Computed values

| Crystal | Space group | Case | Theory | Remark | Valence band maximum below the vacuum level [eV] |
|---|---|---|---|---|---|
| rhombohedral KO3I | R3m | (11-20) surface, 6.2 Å film | HSE06@PBE | - | 7.13 |
| (11-20)-oriented Cd1 Hg1 S2 surface | P3m1 | 4.1 Å film | PBEsol | - | 5.82 |
| (010)-oriented Cu3 F2 O2 surface | P2_1/c | 12.0 Å film | r2SCAN | - | 5.93 |
| (11-20)-oriented delafossite CuAlO2 surface | R-3m | 5.7 Å film | PBEsol | - | 4.74 |
| Bi1 Te4 Tl5 | - | (110) slab, about 9 Å thick (on the ordered crystal's own axes), with Rb for the outermost Tl | PBEsol | - | 3.79 |
| (010)-oriented Al1 In1 Te3 surface | Cc | 6.4 Å film | r2SCAN | - | 5.55 |
| Hf1 Se4 Ti1 | C2/m | two-dimensional crystal, 1 layer | r²SCAN+D3(BJ) | - | 5.58 |
| S1 Sn1 | - | two-dimensional crystal | PBEsol | - | 4.47 |
| (010)-oriented Cd1 Ge1 N2 surface | Pna2_1 | 6.9 Å film | PBEsol | - | 5.81 |
| (100)-oriented O1 S2 Sb2 surface | Cmc2_1 | 7.7 Å film | TASK | doubtful: the cells may differ in a second way, such as a distortion that only some of them made, so their differences needn't come from the stated change | 5.33 |
| S4 Sn1 Zr1 | P2_1/m | two-dimensional crystal, 2 layers | rVV10 | - | 6.77 |
| (11-20)-oriented Ba1 Ca1 Li2 P2 surface | P-3m1 | 8.8 Å film | r²SCAN+SOC | - | 3.31 |